Calculated properties

GePdSc in P-6m2 / r2SCAN / ⟨ε$_2$^inter⟩ (800–2500 nm): 16
Fe$_4$InY$_4$ in C2/m / r2SCAN / resistivity × MFP, worst axis: 38.2 ×10⁻¹⁶ Ω m²
CaRh6SiAs3 in P-6m2 / r2SCAN / ⟨ε$_2$^inter⟩ (800–2500 nm): 29
AlAuSn in C2/m / r2SCAN / D(E$_F$) with spin-orbit interaction: 0.29 per eV per atom
Sr2ScPd4Ga3 in P-4m2 / r2SCAN / B$_0$: 80 GPa
Cs3U2O6(AsO4) in C2/c / r2SCAN / number of 5p electrons per cesium atom in filled states: 5.9 / occupied Cs 5p band centre relative to the VBM: -6.76 eV / number of 6d electrons per uranium atom in filled states: 1.7 / occupied U 6d band centre relative to the VBM: -3.03 eV / number of 5f electrons per uranium atom in filled states: 2.5 / occupied U 5f band centre relative to the VBM: -1.58 eV
BaGe$_2$In in Pnma / r2SCAN / EFG V$_{zz}$ (Ba): -2.57 ×10²¹ V/m² / Ba quadrupolar asymmetry parameter η$_Q$: 0.44 / absolute value of the nuclear quadrupole coupling constant of barium: 14.7 MHz / highest nuclear quadrupole resonance frequency of barium: 7.56 MHz / EFG V$_{zz}$ (In): -10.8 ×10²¹ V/m² / In quadrupolar asymmetry parameter η$_Q$: 0.23
CuIrPt$_2$ in R-3m / r2SCAN / R(450 nm): 70 % / R(550 nm): 71 % / R(633 nm): 74 % / R(650 nm): 75 %
C$_{13}$H$_{14}$F$_2$N$_6$O$_2$ in P-1 / r²SCAN+rVV10 / H–O nearest-neighbor distance: 0.99 Å / C–H nearest-neighbor distance: 1.08 Å / C–N nearest-neighbor distance: 1.32 Å / C–F nearest-neighbor distance: 1.34 Å / distance between nearest carbon atoms: 1.38 Å / C–O nearest-neighbor distance: 1.40 Å
Bi$_2$La$_6$SeTe$_3$ in C2/m / r²SCAN+rVV10 / La 5d contribution to N(E$_F$) in states per eV per La atom: 0.62 / La 4f contribution to N(E$_F$) in states per eV per La atom: 0.13 / Bi 6s contribution to N(E$_F$) in states per eV per Bi atom: 0.003 / Bi 6p contribution to N(E$_F$) in states per eV per Bi atom: 0.075 / Te 5s contribution to N(E$_F$) in states per eV per Te atom: 0.003 / Te 5p contribution to N(E$_F$) in states per eV per Te atom: 0.054
AuIn$_{12}$La$_4$ in Im-3m / r2SCAN / ε$_2$ at 0.5 eV excluding the intraband (Drude) term: 95 / ε$_2$ at 0.75 eV excluding the intraband (Drude) term: 67 / ε$_2$ at 1 eV excluding the intraband (Drude) term: 58 / ε$_2$ at 1.25 eV excluding the intraband (Drude) term: 46 / ε$_2$ at 1.5 eV excluding the intraband (Drude) term: 40 / ε$_2$ at 2 eV excluding the intraband (Drude) term: 20
ThGa in Pnma / r2SCAN / resistivity × MFP, worst axis: 37.8 ×10⁻¹⁶ Ω m² / charge-current spin polarization P$_j$: 21 %
F$_6$MnNb in Fm-3m / r²SCAN+U / hull distance: 7 meV per atom / crystal density: 3.17 g/cm³
Sc2GaB2 in Cmmm / r2SCAN / number of 3d electrons per scandium atom in filled states: 1.9 / occupied Sc 3d band centre relative to E$_F$: -2.22 eV / number of 4s electrons per gallium atom in filled states: 1.1 / occupied Ga 4s band centre relative to E$_F$: -6.79 eV / number of 4p electrons per gallium atom in filled states: 2.3 / occupied Ga 4p band centre relative to E$_F$: -2.65 eV
Ca3Ga2P4 in Pnnm / r²SCAN shifted to the HSE06 gap / RI (long-wavelength limit): 2.94 / ε$_{inf}$: 8.64 / n at 589 nm: 3.29 / static electronic birefringence: 0.131 / optical birefringence at 589 nm: 0.278 / photon energy hν at the 1 per micron onset of direct absorption: 1.57 eV
In$_4$Sc$_3$Ti in P4/mmm / r2SCAN / number of 3d electrons per scandium atom in filled states: 1.9 / occupied Sc 3d band centre relative to E$_F$: -1.42 eV / number of 3d electrons per titanium atom in filled states: 2.9 / occupied Ti 3d band centre relative to E$_F$: -1.60 eV / number of 5s electrons per indium atom in filled states: 1.1 / occupied In 5s band centre relative to E$_F$: -6.05 eV
As$_3$BiS$_2$Y$_6$ in C2/m / r2SCAN / R(450 nm): 32 % / R(550 nm): 27 % / R(633 nm): 24 % / R(650 nm): 24 %
GePdPt$_6$ in Fmmm / r2SCAN / volume: 15.2 Å³/atom
Al$_4$Ir$_4$Sr$_3$ in I-43m / r2SCAN / plasma frequency: 2.52 eV / r.m.s. Fermi speed: 3.30 ×10⁵ m/s / ρ$_{0λ}$ product: 27.7 ×10⁻¹⁶ Ω m²
MgHgTe2 in R3m / GW (G0W0@r²SCAN) / calculated bandgap: 1.19 eV
Ca$_2$GePt$_4$Sb$_3$ in P-4m2 / r2SCAN / D(E$_F$) with spin-orbit interaction: 0.49 per eV per atom
Ag$_2$MgSbSe$_4$ in I-4 / r²SCAN+rVV10 / occupied Se 4p band centre relative to E$_F$: -3.27 eV
Ag$_2$Ba$_2$CuF$_{14}$Zn in C2/c / r²SCAN+U / formation energy from the elements: -2.42 eV per atom
C$_3$K$_2$LiN$_3$S$_3$ in Pna2$_1$ / r2SCAN / second-order elastic constant C$_{44}$: 6.2 GPa / second-order elastic constant C$_{55}$: 7.4 GPa / second-order elastic constant C$_{66}$: 10.4 GPa